| Crystal | Space group | Case | Method | Result |
|---|---|---|---|---|
| Co2NiCu | R3m | - | EAM (force field) | bulk modulus B 159 GPa |
| Rb2Cd2OSe2 | C2/m | (010) surface, 8.5 Å film | HISS | EA 2.5 eV |